Computed values

Calculations on TaF3Cl (space group #221) with GGA-PBEsol yield a formation energy from the elements of -2.13 eV atom⁻¹.
Calculations on In3P2Sb (space group P31m) with PET-OMAD-S (machine-learned potential) yield a single-crystal elastic constant C44 of 21.29 GPa, a ν_H of 0.305, an empirically estimated Vickers hardness of 3.669 GPa, a longitudinal wave velocity of the polycrystalline aggregate of 4.088 km s⁻¹, a v_t (polycrystal) of 2.164 km s⁻¹ and a Debye temperature derived from elastic moduli of 236.7 K.